Simulation summary

| Compound | Case | Method | Remark | −k$_B$ d ln k$_{des}$/d(1/T) of the gaseous product at 250 °C [eV] | log10[k$_{des}$(product) (s⁻¹)] at 250 °C |
|---|---|---|---|---|---|
| amorphous SiO$_2$ with 4.1×10¹⁴ OH/cm² | reaction O-H* + TiCl4 → O-TiCl3* + HCl at a full inhibitor layer of bis(dimethylamino)dimethylsilane (bound by SiMe2(NMe2)2 + H* → SiC4H12N* + C2H7N; 2.1 per nm²), less one molecule per cell,, 1.45 nm² supercell, gas pressure 10 Pa | transition-state theory on optB88-vdW//r2SCAN+rVV10 | not checked against measurements; one patch of a glass that a learned potential made; the reference layer relaxed to a lower form; the slab has a lower form; with estimated vibrations | 0.28 | 12.5 |